1. alpha-ZnP2, O(P) defect, site 8b at 0.01 0.02 0.37: hybrid DFT (HSE06) transition level above valence band (+1/0) 1.22 eV, transition level below conduction band (+1/0) 0.92 eV, transition level above valence band (0/-1) 1.28 eV, transition level below conduction band (0/-1) 0.87 eV